{"formula": "TiN(001)/a-Al₂O₃/TiN(001) MIM structure with 5.2 added oxygen atoms per nm²", "case": "Ti atom (bonded to 6 O at 1.89 to 2.21 Å and 1 N at 2.16 Å; bonded to the added O; 2.0 Å into the amorphous Al2O3 from the electrode's outer plane) at interstitial O (2.1 Å into the amorphous Al2O3 from the electrode's outer plane) in a stack", "xc": "DFT (r2SCAN)", "remark": "one small model of the interface; the stack has a lower, rebuilt form; includes a wider rearrangement of the stack; atoms move off their sites", "Bader charge of Ti (ground state) [e]": 2.26, "gain of electrons on the atom with a core hole (in the bands within about 1 eV of the Fermi level)": 1.11}
{"formula": "dissociation of adsorbed Al(Me-amd)I2 into adsorbed AlI₂ and adsorbed Me-amd on the Al/Co-terminated (110) surface of CoAl", "case": "Me-amd: N,N'-dimethylacetamidinate", "xc": "harmonic transition-state theory on RPBE//rev-vdW-DF2", "remark": "close to its periodic image, so may depend on the cell's size; only an estimate, as no saddle converged; further bonds break past the saddle", "log10 of the reaction probability per collision from the gas (300 °C)": -21.2}